Q: What does LDA give for BaNiRuGe2 (F222)?
A: The V/N is 19 Å^3/atom.

Task: estimate the LDA result for CdIn2GeSbAs3 (Cm).
Answer: V/N 27 Å^3/atom